| compound | symmetry | case | functional | remark | electron affinity (EA) [eV] | experiment |
|---|---|---|---|---|---|---|
| K2AuCoO4(010) | Amm2 | 11.1 Å thick | hybrid DFT (HSE06) | - | 1.9 | - |
| InAlTe3(010) | Cc | 12.9 Å thick | N12-SX | - | 3.9 | - |
| Pt3TeS2Se3 | Cm | sheet, 2 layers | rVV10 | doubtful | 4.5 | - |
| BaMgS2(001) | Pnma | 20.7 Å thick | HISS | - | 3.2 | - |
| Ba4SbI5 | C2/m | (010) surface, 10.1 Å film | DFT (r2SCAN) | - | 2.3 | - |
| B4P2AsSb(11-20) | R3m | 8.4 Å thick | HISS | - | 4.4 | - |
| BeZnS2 | - | film, in (11-20) orientation,, ~7 Å slab cut parallel to {110} of the cubic parent structure, with Se occupying the outermost S sites | TASK | - | 2.2 | - |
| ZrP2O6F2 | - | nanosheet | DFT (r2SCAN) | - | 3.4 | - |
| fluorite CeO2(111) | - | 9.3 Å thick | HSEsol | - | 3.7 | CeO2 (Fm-3m): electron affinity = 4 eV (from conduction band minimum versus vacuum) |
| BaAl2Te4(100) | P4/nbm | 16.9 Å thick | BLYP+D3 | - | 3.1 | - |
| In6TeS2Se3 | - | nanosheet | DFT (PBEsol) | doubtful | 4.3 | - |
| Y2Zr2O7(010) | C2/m | 14.1 Å thick | DFT (r2SCAN) | - | 1.7 | - |